crystal	symmetry	method	energy offset between the first and second valence bands [eV]
In₂BiLiO₆	R3	DFT-r2SCAN	0.00